First-principles data

[r²SCAN] TiGa3, (100) film, about 8 Å thick: density of electronic states g(E) within roughly 0.2 eV on either side of the Fermi level = 0.645 states/eV per atom
[GGA-PBEsol] face-centered cubic palladium, (001) slab, 5.8 Å thin film: density of electronic states g(E) within roughly 0.2 eV on either side of the Fermi level = 2.225 states/eV per atom
[GGA-PBE] rock salt titanium mononitride [No. 225], (001) slab, 18.8 Å thin film: density of electronic states g(E) within roughly 0.2 eV on either side of the Fermi level = 0.387 states/eV per atom
[rev-vdW-DF2] orthorhombic platinum silicide, (100) slab, 11.2 Å thin film: density of electronic states g(E) within roughly 0.2 eV on either side of the Fermi level = 0.277 states/eV per atom
[rev-vdW-DF2] monoclinic Se₄SnTi [No. 12], nanosheet, 1 monolayer: density of electronic states g(E) within roughly 0.2 eV on either side of the Fermi level = 0.240 states/eV per atom
[GGA-PBEsol] orthorhombic Mo₂W₅ [No. 69], (100) slab, 7.9 Å thin film: density of electronic states g(E) within roughly 0.2 eV on either side of the Fermi level = 1.003 states/eV per atom
[WC] orthorhombic LaNiSi₂ [No. 63], (001) slab, 8.2 Å thin film: density of electronic states g(E) within roughly 0.2 eV on either side of the Fermi level = 0.621 states/eV per atom
[GGA-PBEsol] orthorhombic CoSiV [No. 62], (100) slab, 11.9 Å thin film: density of electronic states g(E) within roughly 0.2 eV on either side of the Fermi level = 0.770 states/eV per atom
[WC] rhombohedral CNTi₂ [No. 166], (11-20) slab, 6.1 Å thin film: density of electronic states g(E) within roughly 0.2 eV on either side of the Fermi level = 0.572 states/eV per atom
[LDA] FeB-type zirconium monosilicide, (010) slab, 7.6 Å thin film: density of electronic states g(E) within roughly 0.2 eV on either side of the Fermi level = 0.491 states/eV per atom
[optB88-vdW] orthorhombic ferric oxychloride (FeOCl) [No. 59] (remark: not the ground state): density of electronic states g(E) within roughly 0.2 eV on either side of the Fermi level = 0.956 states/eV per atom, DOS spin polarization near E_F = -39.62 %, highest spin magnetic moment among all atomic sites = 3.541 μ_B
[LDA] trigonal S₄Ta₂Zn [No. 164] (remark: doubtful): density of electronic states g(E) within roughly 0.2 eV on either side of the Fermi level = 0.168 states/eV per atom
[GGA-PBEsol] WP2 [Cmc21], (010) surface, 22.3 Å film: density of electronic states g(E) within roughly 0.2 eV on either side of the Fermi level = 0.290 states/eV per atom
[r2SCAN+SOC] orthorhombic HfSi₂Ti [No. 26]: density of electronic states g(E) within roughly 0.2 eV on either side of the Fermi level = 0.251 states/eV per atom
[r²SCAN] monoclinic Al₃Cu₂ [No. 12], (010) slab, 8.7 Å thin film: density of electronic states g(E) within roughly 0.2 eV on either side of the Fermi level = 0.328 states/eV per atom
[GGA-PBE] monoclinic GeSiTi [No. 15], (001) slab, 4.4 Å thin film: density of electronic states g(E) within roughly 0.2 eV on either side of the Fermi level = 0.754 states/eV per atom